DFT results

With r2SCAN+rVV10, we obtain for Cs3PaU2Se6 [C2/m] a density of states at the Fermi level of 0.45 per eV per atom.
With r2SCAN+rVV10 shifted to the HSE06 gap, we obtain for monoclinic C5H8NO4Tl [P2_1] a n_∞ of 1.73, a high-frequency relative permittivity of 2.99, a real part of the complex refractive index at 589 nm of 1.76, a Δn(λ → ∞) of 0.058, an optical birefringence at 589 nm of 0.061 and a V-number of 37.
Calculations on orthorhombic B4 Co1 Mg1 [Pbam] with r2SCAN yield a shear elastic modulus of 164 GPa, an elastic modulus of 391 GPa, a ν of 0.19, a mass per unit volume of 4.17 g/cm³, a bulk modulus B of 208 GPa and an elastic anisotropy (universal index) of 0.24.
With r2SCAN, we obtain for ScZrSi2 [Amm2] a mean imaginary part of the interband dielectric function from 800 to 2500 nm of 25.
Calculations on tetragonal Al9 Pd2 Sr1 [I4_1/amd] with r2SCAN yield a principal component of the electric field gradient at the strontium site of -0.79 ×10²¹ V/m², an asymmetry parameter η of the Sr EFG tensor of 0.00, a Sr quadrupolar coupling constant C_Q (absolute value) of 5.85 MHz, a Sr NQR frequency ν_NQR (highest line) of 0.975 MHz, a principal component of the electric field gradient at the palladium site of 1.66 ×10²¹ V/m² and an asymmetry parameter η of the Pd EFG tensor of 0.85.
With r2SCAN, we obtain for Y3Rh2B2N3 [I4/mmm] a first-neighbor distance r(B–N) of 1.49 Å, a first-neighbor distance r(Rh–B) of 2.17 Å and a first-neighbor distance r(Y–N) of 2.30 Å.
With r2SCAN+rVV10, we obtain for monoclinic C3H14N2O11S2U [P2/c] a m_e* (DOS) of 44 m_0, an effective DOS N_c (T = 300 K) of 7.4e+21 per cm³, a ΔE to next CB of 0.00 eV, a hole effective mass m_p* of 8.2 m_0, a hole DOS effective mass of 8.2 m_0 and an effective density of states in the valence band at 300 K of 5.9e+20 per cm³.
With r2SCAN+rVV10, we obtain for hexagonal Rh2 Sb1 Te2 [P6_3/mmc] a per-atom electron population of the occupied Rh(4d) states of 8.4, an occupied Rh 4d band centre relative to E_F of -2.82 eV, a per-atom electron population of the occupied Sb(5s) states of 1.6, an occupied Sb 5s band centre relative to E_F of -10.07 eV, a per-atom electron population of the occupied Sb(5p) states of 3.2 and an occupied Sb 5p band centre relative to E_F of -4.00 eV.